r2SCAN linear response predicts that Mn2YbSb2 (P-3m1, No. 164) has a θ_CW (linear response) of -1145 K.
HSE06 predicts that MnCN2 (Fdd2, No. 43) has a cell volume per atom of 14.8 Å3/atom.
r2SCAN+rVV10 predicts that CdSi4P4Te (P21/m) has a volumetric mass density of 3.29 g cm⁻³, an energy relative to competing phases of 41 meV per atom and a cohesion energy of 3.93 eV per atom.
r2SCAN gives Zr2ThO6 (Pmmn, No. 59) a volumetric mass density of 7.57 g cm⁻³ and a cohesion energy of 7.61 eV per atom.
r2SCAN predicts that CsAsS2 (P2_1/c, No. 14) has a formation enthalpy of -0.76 eV per atom.
r2SCAN gives Be2Ta (P6/mmm, No. 191) a shear modulus of 150 GPa and an elastic modulus (E) of 352 GPa.
PBE predicts that Ag2ZnI4 (I-4) has a cell volume per atom of 37.5 Å3/atom.
r2SCAN+rVV10 predicts that K2AgBr3F (Amm2) has a largest atomic magnetic moment of 0.27 Bohr magnetons, a μ_0M_s of 0.00 T and an energy change from FM to the most stable non-FM ordering of -33 meV per magnetic atom.